Calculated properties

Formula; Case; Theory; Remark; P-Cl bond length (min) [angstrom]; Maximum bond distance r_max(P–Cl) [angstrom]; Length of the P-Si bond to the substrate [angstrom]; Height along the surface normal, measured from the adsorbate-free slab's topmost heavy atom [angstrom]
clean Si(100)-p(2×2) surface with asymmetric dimers; P atom (bonded to 3 Cl, and to Si of the surface) of intact adsorbed PCl3, surface concentration Γ = 0.85 nm⁻²; r2SCAN+rVV10; at best metastable, as a reacted form is lower; 2.01; 2.03; 2.30; 1.7